Calculated properties

With DFT-r2SCAN, we obtain for MgMnFeO4 (P4122) an average spin moment ms per Mn site including the moments it induces of 3.88 μB and an average spin moment ms per Fe site including the moments it induces of 4.87 μB.
Calculations on Mg6Cu16Si7 (Fm-3m) with DFT-r2SCAN yield a DOS at EF of 0.19 per eV per atom.
Calculations on Cu2MnTe2 (F-43m) with DFT-r2SCAN yield an electron occupation of the 5p subshell per tellurium atom of 4.8 and an occupied Te 5p band center relative to the valence band maximum of -3.78 eV.
Calculations on RuSbAs (Pmn21) with DFT-r2SCAN yield a shortest Ru–As distance of 2.47 Å and a shortest Ru–Sb distance of 2.64 Å.